Formula, Space group, System, Theory, Remark, Result
β-N4Si3, P63/m, "V_N–O_N complex, 3-fold Si-coordinated N site (mean distance 1.73 Å) and 3-fold Si-coordinated N site (mean distance 1.74 Å), total magnetic moment 1 μB for q = +1 and 0 μB for q = 0", DFT-HSE06, one charge is never the lowest (negative U); such values missed their lab check, "spectral width of the emission at T = 0 K (e⁻ capture, initial q = +1) 0.63 eV"
cubic Sc2O3, Ia-3, "interstitial H, net spin 1 μB at charge 0 and 0 μB at charge -1", HISS, one charge is never the lowest (negative U); such values missed their lab check, "spectral width of the emission at T = 0 K (e⁻ capture, initial q = 0) 0.72 eV; emission bandwidth at 0 K for hole capture by a center of charge -1 0.66 eV"
monoclinic HfO2, P21/c, "V_O–Sc_Hf complex, oxygen site having 3 hafnium neighbours, mean distance 2.08 Å, excess of spin-up over spin-down worth 0 μB at charge +1 and 1 μB at charge 0, charge 0 relaxed to a metastable form", DD-r2SCAN, the host also self-traps holes; such values missed their lab check, emission bandwidth at 0 K for hole capture by a center of charge 0 0.54 eV
ceria (CeO2), Fm-3m, "vacancy of O, net spin 0 μB at charge +2 and 1 μB at charge +1", DFT-HSE06, such values missed their lab check, emission bandwidth at 0 K for hole capture by a center of charge +1 0.52 eV
wurtzite AlN, -, "V_Al–Ca_Al complex, net magnetization 2 μB (q = +2), 1 μB (q = +1)", DFT-HSE06, the same atoms are lower as another defect; such values missed their lab check, "spectral width of the emission at T = 0 K (e⁻ capture, initial q = +2) 0.46 eV"
monoclinic ZrO2, P21/c, "interstitial Zr, net spin 1 μB at charge +3 and 0 μB at charge +2", DFT-r2SCAN, such values missed their lab check, "spectral width of the emission at T = 0 K (e⁻ capture, initial q = +3) 0.42 eV"
α-Al2O3, R-3c, "point defect Pt_Al, net magnetization 2 μB (q = -1), 1 μB (q = -2)", HISS, one charge is never the lowest (negative U); such values missed their lab check, "spectral width of the emission at T = 0 K (e⁻ capture, initial q = -1) 0.58 eV; emission bandwidth at 0 K for hole capture by a center of charge -2 0.61 eV"
diamond cubic Si, Fd-3m, "Bi on Si's site next to Sb on Si's site, net spin 0 μB at charge +2 and 1 μB at charge +1", DFT-HSE06, the pair isn't bound at some charges; such values missed their lab check, "spectral width of the emission at T = 0 K (e⁻ capture, initial q = +2) 0.04 eV; emission bandwidth at 0 K for hole capture by a center of charge +1 0.06 eV"
bixbyite In2O3, Ia-3, "Zn on In's site, on the In site with 6 O neighbours at a mean 2.19 Å, net spin 2 μB at charge +1 and 1 μB at charge 0", HISS, the same atoms are lower as another defect; such values missed their lab check, "spectral width of the emission at T = 0 K (e⁻ capture, initial q = +1) 0.50 eV"
zinc-blende GaP, -, "point defect Hf_Ga, net magnetization 1 μB (q = 0), 2 μB (q = -1)", DFT-HSE06, such values missed their lab check, emission bandwidth at 0 K for hole capture by a center of charge -1 0.11 eV
4H-SiC, P63mc, "F on C's site next to a vacancy of C, on the quasi-cubic site of C and the quasi-cubic site of C, net spin 1 μB at charge +2 and 0 μB at charge +1, in a metastable form at charge +1", DFT-r2SCAN, such values missed their lab check, "spectral width of the emission at T = 0 K (e⁻ capture, initial q = +2) 0.40 eV; emission bandwidth at 0 K for hole capture by a center of charge +1 0.37 eV"
A-La2O3, -, "point defect C_O, net magnetization 2 μB (q = 0), 1 μB (q = -1)", DFT-r2SCAN, the host also self-traps holes; such values missed their lab check, emission bandwidth at 0 K for hole capture by a center of charge -1 0.40 eV